First-principles data

DFT-PBEsol predicts that hexagonal KZrPBr$_2$ (space group P-6m2) has a lowest ω$_{opt}$(Γ) (< 0 if imaginary) of 59.21 1/cm.
PBE+D3(BJ) predicts that trigonal germanium diselenide (GeSe$_2$) (space group P-3m1) has a lowest ω$_{opt}$(Γ) (< 0 if imaginary) of 112.8 1/cm.
MACE-MPA-0 (machine-learned potential) gives tetragonal NaLaTi$_2$Se$_6$ (space group P4/mmm) a lowest ω$_{opt}$(Γ) (< 0 if imaginary) of -60.15 1/cm.
DFT (LDA) gives cubic rubidium cadmium bromide (RbCdBr$_3$) (space group Pm-3m) a lowest ω$_{opt}$(Γ) (< 0 if imaginary) of 21.40 1/cm.